* La₂ScPd₄Si₃ (P4̄m2, #115): r2SCAN lattice constant a 4.293 Å, c lattice constant 10.46 Å
* HgZn₅Se₃Te₃ (P3m1, #156), neutral selenium-on-zinc antisite (SeZn) (site 3 of 5), 36-atom cell, from the pure elements: r²SCAN+SOC (remark: doubtful: it includes the strain energy of another functional's geometry) defect formation enthalpy ΔHf 2.7 eV
* Hf₃S₄SeTe (Cm, #8), 2D slab, 2 layers: vdW-DF3-opt2 (remark: doubtful) conduction band minimum below the vacuum level 5.2 eV
* In₄Se₃S (Pm, #6), 2D slab, 2 layers: rVV10 cleavage energy Ecl 0.3 J m⁻²